CsAs3O6 [P1, triclinic] by HSE06 => theoretical smallest direct band-gap energy Eg,dir 5.52 eV, density ρ 2.87 g/cm³
Pb2ThO4 [P4_2/mbc, tetragonal] by r2SCAN+U => theoretical smallest direct band-gap energy Eg,dir 3.19 eV